Calculated properties

| formula | space group | system | theory | remark | DOS within ~0.2 eV of E_F [states/eV per atom] |
|---|---|---|---|---|---|
| RuRhAl₂ (110) surface | P4/mmm | slab thickness = 6.3 Å | PW91 | doubtful | 0.753 |
| ScHfRu₂ (110) surface | P4/mmm | slab thickness = 9.1 Å | PBEsol | - | 0.919 |